Calculated properties

PET-OMat-S (machine-learned potential) predicts that AlMo4Ru5 [P4/mmm] (remark: without LO-TO splitting) has a highest zone-center phonon of 334 cm⁻¹.